Calculated properties

C2H4(ads) on freestanding ML-WS2, coverage 0.72 per nm², intact / r²SCAN+rVV10 (remark: not checked against measurements) / adsorption energy E_ads (negative = exothermic): -0.19 eV
amorphous In-Ga-Zn oxide (In:Ga:Zn = 2:3:1), O atom (of those within 4 Å) whose 1s level changes most at an O vacancy holding one H (charge -1; with two electrons trapped on metals) / LAK ΔSCF on r²SCAN geometries (remark: not checked against measurements; a learned potential made the glass; without the cell's charged background, about 0.2 eV higher per unit of positive charge; some sites may ionize in a larger cell; some sites aren't minima in HSE06; some sites include a lasting rearrangement of the glass; most sites are probably less stable than at charge +1) / mean O 1s binding-energy shift of the 3 sites coordinated by 1 In and 2 Ga, referenced to the mean for O in the defect-free film: -0.39 eV / site-averaged O 1s CLS in 1 In + 1 Ga + 1 Zn coordination (3 sites, site BE minus mean O BE in the defect-free film): -0.37 eV
a single Co adatom on Au(100) / transition-state theory on PBEsol with r²SCAN+rVV10's prefactor (remark: the same calculation in r2SCAN+rVV10 missed its lab check on barriers; the prefactor is assumed, and may be tenfold off) / k_ex per path, adatom ↔ surface atom (T = 25 °C): 7.7e+07 s⁻¹ / k_ex per path, adatom ↔ surface atom (T = 100 °C): 7e+08 s⁻¹ / k_ex per path, adatom ↔ surface atom (T = 250 °C): 8.8e+09 s⁻¹ / k_ex per path, adatom ↔ surface atom (T = 400 °C): 3.6e+10 s⁻¹
AlCl2_ads → AlCl_ads + Cl_ads on aluminum-terminated Ni2Al3(10-11) / rev-vdW-DF2 (remark: this method puts whole depositions too far uphill) / reaction energy E_rxn, non-interacting separate adsorbates: -0.50 eV